Calculated properties

compound & space group & system & functional & remark & total magnetic moment per atom [μ_B/atom] \\
\hline
Co1 Fe1 Ni2 & P-3m1 & - & r2SCAN+rVV10 & - & 1.52 \\
copper germanate & P2$_{1}$/c & (010)-oriented surface, thickness t = 10.1 Å & DFT-r2SCAN & doubtful: two programs disagree under PBEsol & 0.20 \\
Co6 Fe1 Ga3 & P2$_{1}$/m & (010)-oriented surface, thickness t = 4.0 Å & DFT-PBEsol & - & 1.04 \\
Mn3Si & Pmmn & (001) surface, 12.7 Å film & DFT-PBEsol & doubtful & 0.31 \\